Calculated properties

Po1 Sn1 (space group Fm3̄m); r2SCAN+rVV10; modulus of rigidity (G): 29 GPa; Young's modulus: 73 GPa
Ag1 Be3 Cu4 (space group P4/mmm); r²SCAN; ΔH_f: -0.04 eV atom⁻¹